Simulation summary

Compound	Symmetry	System	Theory	Density of states N(E) averaged over approximately E_F ± 0.4 eV [states/eV per atom]
C5Ti4W4	No. 160	Hf incorporated on the Ti sublattice (3-fold site), 1-in-8 replacement	DFT (PBEsol)	0.455